Calculated properties

* matlockite-type BaHCl: DFT-PBE (remark: without LO-TO splitting) top optical phonon 860 cm⁻¹
* cubic ZrNbCl6 [Fm-3m]: SevenNet-0 (machine-learned potential) (remark: without LO-TO splitting) top optical phonon 321 cm⁻¹